DFT results

When CdHgZnS3 in Imm2 is calculated with PET-OMAD-S (machine-learned potential), the incompressibility is 64 GPa.
Experiment gives Au (Fm-3m) a bulk modulus of 167 GPa. We ran GGA-PBEsol on Au in Fm-3m and found that its incompressibility is 174 GPa.
Experimentally, HfO2 (PbCl2 type, Pnma) has a bulk modulus of 340 GPa. We ran rev-vdW-DF2 on HfO2 in P-3m1 and found that its incompressibility is 78 GPa.
We ran PET-MAD-S 1.6+D3(BJ) (machine-learned potential) on Hf2SSe3 in P-3m1 (P-3m1 order with 25% unlike pairs) and found that its incompressibility is 35 GPa.